In dangling bond with two P and one O back bonds near the interface between Al₂O₃ and In-terminated InP(001), 0.4 Å into the InP from interface 2, the lower cation-terminated (001) face of InP against Al2O3, total charge 0, reaction: In• + HCl → In-Cl + H by r2SCAN+rVV10 + transition-state theory with a kT/h prefactor (remark: one path at one site in one model; the released atom ends up bonded, not free; may include a change elsewhere in the stack; not checked against measurements) -> zero-point-corrected log10 of the reverse reaction rate in s⁻¹ at 125 °C -5.8, zero-point-corrected log10 of the reverse reaction rate in s⁻¹ at 400 °C 2.1
a regular Si-Si bond with added N near the interface of Si4O5N2 on Si(001), 0.1 Å into the amorphous Si4O5N2 from interface 2 by hybrid DFT (HSE06) (remark: one site in one model; the defect moves or rebonds away from this site) -> total spin moment in charge state +1 0.00 μ_B, distance from the N atom to its nearest bonded neighbor, Si, in the +1 charge state 1.718 Å, atomic charge of N in the intrinsic atomic orbital basis, charge state +1 -1.08 e